Calculated properties

MgAl2HfN4 in Pc | r2SCAN | shear modulus μ 82 GPa | modulus of elasticity in tension 211 GPa
Sc4Nb4MoC4N5 in P-3m1 | PBEsol | mean atomic volume 10.9 Å³/atom
LiPd2Be15 in P-6m2, spin-orbit: if heavy | phonons alone in r2SCAN, at 300 K | intrinsic (phonon-limited) resistivity ρ at 300 K 19.77 uOhm cm | r2SCAN electron mean free path at 300 K, including any spin-orbit correction 13.6 nm
CdI2-type GeTe2 | r2SCAN+D4, from the optical spectrum | plasma frequency ωp of the free electrons 4.62 eV
BePtO3 (beryllium platinum oxide) in R-3c, temperature: 300 | Boltzmann equation in r2SCAN | Tr(κL)/3 at 300 K from DFT (r2SCAN) and the Boltzmann transport equation 25.10 W m-1 K-1 | lattice thermal conductivity along the least conductive direction at 300 K (r2SCAN) 23.0 W m-1 K-1 | r2SCAN Boltzmann-transport lattice thermal conductivity anisotropy (highest/lowest direction) at 300 K 1.27 | average phonon broadening relative to mode frequency at 300 K from the BTE with the r2SCAN functional 1.11 % | relative coherence contribution to the lattice thermal conductivity at 300 K (BTE, r2SCAN) 1.48 %
Lu2CrThO8 (lutetium chromium thorium oxide) in P-42m | r2SCAN | formation energy per atom -3.26 eV per atom
KNb2O4F2 in P3221 | r2SCAN | formation energy per atom -2.98 eV per atom
Cu2SCl in R3m | r2SCAN | transparency bandwidth above the lowest plasmon energy 0.30 eV | energy width of the hyperbolic regime 0.20 eV | CIE 1976 a,b chroma 36 | L* value 38 | red–green coordinate a* 31 | CIE 1976 colour parameter b* 17
BaCaTaN3 (barium calcium tantalum nitride) in Cc | HSE06 | computed smallest direct gap 3.52 eV
Ca2Al3O6 (calcium aluminum oxide) in P63mc | HSE06 | computed VBM–CBM gap 1.35 eV
Ti4N3 (titanium nitride) in Cmmm, spin-orbit: if heavy | r2SCAN | ω_log 34.8 meV | clean-limit London penetration depth (r2SCAN, with any spin-orbit correction) 58 nm | intrinsic coherence length ξ0 (r²SCAN, SOC-corrected where applicable) 230 nm | relative width of the superconducting gap distribution on the Fermi surface in r2SCAN, with any spin-orbit coupling correction 85 % | r2SCAN λ⟨ω²⟩ with spin-orbit correction where applied 882 meV²
Ag2BeSiTe4 in I-4 | HSE06 | mean atomic volume 28.1 Å³/atom
MnOsAl4 intermetallic in P4/mmm | r2SCAN | largest atomic magnetic moment 2.95 μB | μ_0M_s 0.00 T | magnitude of the spin polarization at the Fermi level 0.00 % | energy by which FM order is favored over the best competing order -25 meV per magnetic atom
Cu2Mn2S3 (copper manganese sulfide) in Cmc21, temperature: 300 | Boltzmann equation in PET-OMat, on a structure that the potential relaxed and DFT didn't | average lattice thermal conductivity at 300 K from the Boltzmann transport equation with a machine-learned potential 1.93 W m-1 K-1 | highest principal lattice thermal conductivity at 300 K from the Peierls–Boltzmann equation with a machine-learned force field 2.24 W m-1 K-1 | lattice contribution to the thermal conductivity at 300 K, minimized over direction (Boltzmann equation, ML interatomic potential) 1.36 W m-1 K-1 | κL anisotropy (max/min) at 300 K from the phonon BTE with an ML potential 1.64 | MLIP-BTE average κ_lat at 300 K with no isotope scattering 1.93 W m-1 K-1 | mode-averaged relative phonon linewidth ⟨Γ/ω⟩ (MLFF + BTE, 300 K) 4.50 %
VO2F in Cmc21 | r2SCAN+U | shear modulus μ 22 GPa | modulus of elasticity in tension 48 GPa
Tl2Sb2O(PO4)2 in Pbcn | r2SCAN | magnetic moment 0.00 μ_B/atom